Q: What does transition-state theory on optB88-vdW//r2SCAN+rVV10 give for the reaction SiMe2Cl2 → SiC2H6* + Cl* + Cl* (in which further bonds part too; SiMe2Cl2 = dichlorodimethylsilane) on bare W(110) surface (1.13 nm² cell, gas at 10 Pa) (remark: r2SCAN+rVV10 missed its lab check on sticking probabilities; other bonds change too)?
A: The common logarithm of the rate coefficient for the reverse process (per second) at 250 °C is -12.1.

Task: estimate the transition-state theory on r2SCAN+rVV10 result for the reaction [C4H6O]H* + RuO4 → [C4H6O]ORuO2(OH)* at a full inhibitor layer of butanal (bound by butanal → C4H7O* + ½ H2; 3.8 per nm²) on bare Ru(0001) surface (1.57 nm² cell, gas at 10 Pa) (remark: not checked against measurements; its electronic state is in doubt; with estimated vibrations).
Answer: common logarithm of the rate coefficient for the reverse process (per second) at 250 °C -4.8 and log10 of the reactive sticking probability at 250 °C 0.0

Task: estimate the transition-state theory on r2SCAN+rVV10 result for the reaction O-H* + Hf(MeCp)2Me2 → O-Hf(MeCp)2Me* + CH4 (Hf(MeCp)2Me2 = dimethylbis(methylcyclopentadienyl)hafnium) at a full inhibitor layer of bis(dimethylamino)dimethylsilane (bound by SiMe2(NMe2)2 + H* → SiC4H12N* + C2H7N; 1.7 per nm²) on amorphous HfO2 with 6.7 OH per nm² (1.19 nm² cell, gas at 10 Pa) (remark: not checked against measurements; one patch of a glass that a learned potential made; with estimated vibrations).
Answer: common logarithm of the rate coefficient for the reverse process (per second) at 250 °C -14.9, Arrhenius activation energy for desorption of the gaseous product at 250 °C 0.19 eV, log10(A_des / s⁻¹) for the gaseous product at 250 °C 12.9, log10 of the desorption rate constant of the gaseous product in s⁻¹ at 250 °C 11.1 and log10 of the reactive sticking probability at 250 °C -17.3

Task: estimate the transition-state theory on r2SCAN+rVV10 result for the reaction RuO4 → RuO3* + O* at a full inhibitor layer of CF3COOH (bound by CF3COOH → C2O2F3* + ½ H2; 5.6 per nm²) on clean TiN(100) (1.78 nm² cell, gas at 10 Pa) (remark: not checked against measurements; from a constrained structure, not a true saddle; other bonds change too; the inhibitors move aside, over an unknown barrier; the top may be a constrained point on the way into the layer; with estimated vibrations).
Answer: common logarithm of the rate coefficient for the reverse process (per second) at 250 °C -0.7